Computed values

formula; space group; case; functional; remark; result
W-Rh-Cu compound WRh2Cu; I4/mmm, #139; (100)-oriented surface, t_film = 9.6 Å; r²SCAN; -; electronic density of states near the Fermi level (within about 0.2 eV) 0.825 states/eV per atom
Ga3AlN2P2; R3m; -; r²SCAN; -; electronic density of states near the Fermi level (within about 0.4 eV) 0.063 states/eV per atom
CoAu2In2; P3m1; Ga substituting for Au (11-fold site), 1 in 12; PBEsol; doubtful; "spin polarization near the Fermi level -44.18 %; total spin magnetic moment of the cell 5.973 μ_B"
Sc-Pt-Pd-Ag compound Sc4Pt2PdAg; R-3m, #166; neutral scandium vacancy (8-fold site), calculated in a cell of 32 atoms; PBEsol; -; electronic density of states near the Fermi level (within about 0.4 eV) 0.665 states/eV per atom
Sn2GeTe4; P-1; neutral Te vacancy (5-fold site), 35-atom cell; PBEsol; -; electronic density of states near the Fermi level (within about 0.4 eV) 0.388 states/eV per atom
La-Y-Ga-Al compound LaYGa2Al2; P-3m1, #164; (11-20)-oriented surface, t_film = 6.4 Å; r²SCAN; -; surface formation energy 1.35 J/m2
Rh-Ni-Cu-Zn compound RhNiCuZn; F-43m, #216; (110)-oriented surface, t_film = 4.1 Å; r2SCAN+rVV10; -; surface formation energy 2.01 J/m2
Mg-Y-Zn compound Mg4Y5Zn; P4/mmm, #123; (110)-oriented surface, t_film = 10.3 Å; r²SCAN; -; work function φ 3.59 eV
Y-Sc-In compound Y2ScIn2; P4/mbm, #127; (100)-oriented surface, t_film = 15.6 Å; r2SCAN+D3(BJ); -; surface formation energy 1.59 J/m2
Al4Te5S; Cm, #8; -; r2SCAN+D4; doubtful: it includes the strain energy of another functional's geometry; ΔEf -0.64 eV per atom
(100) β-MoGe2 surface; I4/mmm, #139; t_film = 9.9 Å; r2SCAN+SOC; -; work function φ 4.70 eV
RuNi4Al5; C2/m; -; WC; -; electronic density of states near the Fermi level (within about 0.2 eV) 0.489 states/eV per atom
stannite CuZn2InS4; I-42m, #121; gallium-for-zinc substitution, substitution level 1/8; r²SCAN; -; "computed largest gap near EF 0.970 eV; computed electronic gap between occupied and empty levels 0.000 eV"
Be-Re compound Be2Re; P6_3/mmc, #194; (10-10)-oriented surface, t_film = 7.5 Å; PBEsol+SOC; -; work function φ 4.67 eV
nickel silicide Ni3Si4; P-1, #2; neutral nickel vacancy (8-fold site), calculated in a cell of 35 atoms; r²SCAN; -; electronic density of states near the Fermi level (within about 0.4 eV) 0.310 states/eV per atom
Ca-Pd-Cu compound CaPd6Cu6; C2/m, #12; neutral palladium vacancy (site 2 of 3), 26 atoms per supercell, pure elements as reference; LDA; doubtful: it includes the strain energy of another functional's geometry; formation energy 1.97 eV